DFT-PBEsol gives NbTiZnIn (P4mm) a lowest optical phonon at the zone centre (negative if imaginary) of 104.9 cm⁻¹, a resistivity from phonons at 300 K (in the basal plane) of 12.93 μΩ cm, a resistivity from phonons at 300 K (along c) of 58.97 μΩ cm, an electron-phonon coupling constant λ of 0.237 and an electrons' mean free path at 300 K of 8.991 nm.

DFT-r2SCAN gives Be1 Cd1 Se4 Zn2 (P-42m, No. 111) (on the lattice of BeZn2CdS4) a lowest optical phonon at the zone centre (negative if imaginary) of 38.36 cm⁻¹, a mean electronic relative permittivity of 6.287, a long-wavelength refractive index (mean over directions) of 2.507 and a birefringence (extraordinary less ordinary index) of -0.020.